formula, symmetry, system, theory, remark, result
cubic HfIrPdIn, F-43m, -, PET-OMAD-S (machine-learned potential), -, shear modulus (Hill average) 24.82 GPa; Young's modulus (Hill average) 71.13 GPa; elastic constant C11 177.8 GPa; elastic constant C12 177.5 GPa; elastic constant C44 81.97 GPa; Poisson's ratio (Hill average) 0.433
tetragonal AuCuInGaTe4, I-4, -, optPBE-vdW, -, theoretical band gap 0.0 eV
monoclinic NbPt, P2/m, using the NbCu cell parameters, GGA-PBEsol, without LO-TO splitting, top optical phonon 285 cm-1
orthorhombic ordered Mn2Ga0.5Al0.5, Cmmm, -, HSE, without LO-TO splitting, top optical phonon 371 cm-1